We ran r²SCAN on tantalum(III) nitride (P-6m2, #187) (WC-type, [0001] tension under a constant hydrostatic tensile stress of 2 GPa, other stress components relaxed, stress and strain relative to the hydrostatic state) and found that its distance between the Ta-N neighbours that the load stretches most (at 0% tensile strain) is 2.230 Å, its distance between the Ta-N neighbours that the load stretches most (at 1% tensile strain) is 2.237 Å, its distance between the Ta-N neighbours that the load stretches most (at 2.5% tensile strain) is 2.248 Å, its distance between the Ta-N neighbours that the load stretches most (at 5% tensile strain) is 2.268 Å, its distance between the Ta-N neighbours that the load stretches most (at 7.5% tensile strain) is 2.289 Å and its distance between the Ta-N neighbours that the load stretches most (at 10% tensile strain) is 2.311 Å.